Computed values

Calculations on Bi$_{2}$Sb$_{2}$Se$_{3}$TeS$_{2}$ (Cm, monoclinic) with PBE+D3(BJ) yield an energy of mixing from Bi2Sb2Se3Te3 and Bi2Sb2Se3S3 in the Cm structure of -15.49 meV/atom.